Simulation summary

## Ta7Mo in Pmmm, Nb substituting for Ta (site 4 of 5), 1 in 28
PET-MAD-S 1.6 (machine-learned potential) results
substitutional energy: 0.0 eV